Simulation summary

bare Mo(110) slab, C atom (bonded to H, O and 2 C; one of 4 alike) of intact adsorbed Hf(OiPr)4, at a coverage of 0.65/nm² / RPBE ΔSCF on r2SCAN+rVV10 geometries (remark: its lab check passed, but had no case like this) / C 1s BE (vs. E_F, one-point calibration to experiment) 286.34 eV
bare monoclinic-phase ZrO2 (-111) substrate, C atom (bonded to 3 H and O) of intact adsorbed SiMe3(OMe), at a coverage of 0.75/nm² / r2SCAN ΔSCF on r2SCAN+rVV10 geometries (remark: its lab check passed, but had no case like this; at best metastable, as a reacted form is lower) / C 1s binding energy (referenced to the vacuum level of the adsorbate-free surface, calibrated to one measured line) 291.91 eV
hydroxylated monoclinic HfO2(-111), with 2.3 terminal OH and 2.3 bridging OH per nm², C atom (bonded to 3 H and N) of intact adsorbed MeNH2, coverage 0.76 per nm² / r2SCAN ΔSCF on r2SCAN+rVV10 geometries (remark: its lab check passed, but had no case like this) / C 1s binding energy (referenced to the vacuum level of the adsorbate-free surface, calibrated to one measured line) 291.22 eV
bare Cu(110) slab, C atom (in C2H5; bonded to 2 H and C, and to 2 Cu of the surface) of the adsorbed product of the step ZnEt2 → ZnEt* + Et*, at a coverage of 0.93/nm² / r2SCAN ΔSCF on r2SCAN+rVV10 geometries (remark: its lab check passed, but had no case like this; the product may have lower forms) / C 1s BE (vs. E_F, one-point calibration to experiment) 283.43 eV